crystal, symmetry, case, theory, surface energy per unit area [J/m2]
Ti3Sn7O20, Cmmm, (100) surface, r²SCAN, 1.11